Crystal, System, Functional, Remark, Thermochemical threshold energy at 0 K [eV]
the gas-phase ion-pair formation e⁻ + H2S → SH⁺ + H⁻ + e⁻, -, r2SCAN-D4//ωB97X-D3(BJ), not checked against measurements, 13.46
gas-phase GeCl3⁺ production via e⁻ + GeCl3(OH) → GeCl3⁺ + OH + 2e⁻, -, PBE0-D3(BJ)//ωB97X-D3(BJ), not checked against measurements, 12.50
gas-phase dissociative electron attachment e⁻ + Al(acac)3 → Al(acac)2⁻ + acac, acac: acetylacetonato, r2SCAN-D4//ωB97X-D3(BJ), not checked against measurements; a ground state's spin is unsure, 3.21
Br⁻ + GeF⁺ ion-pair channel of gas-phase GeFBr under electron impact, -, PBE0-D3(BJ)//ωB97X-D3(BJ), not checked against measurements, 7.94
the gas-phase dissociative electron attachment e⁻ + WF4Cl → WF3Cl⁻ + F, -, B2GP-PLYP-D3(BJ)//ωB97X-D3(BJ), not checked against measurements, 2.52
gas-phase dissociative ionization e⁻ + BH2(NEtMe) → BH(NEtMe)⁺ + H + 2 e⁻, -, ωB97M-V//ωB97X-D3(BJ), not checked against measurements, 10.65
"gas-phase dissociative electron attachment e⁻ + Ru(C4H6) → Ru⁻ + 1,3-C4H6", ligand: butadiene, PBE0-D3(BJ)//ωB97X-D3(BJ), not checked against measurements; an atom's spin-orbit lowering may be too small, 1.49
gas-phase dissociative electron attachment e⁻ + Si(vinyl)2 → Si(vinyl) + C2H3⁻, -, r2SCAN-D4//ωB97X-D3(BJ), not checked against measurements, 2.85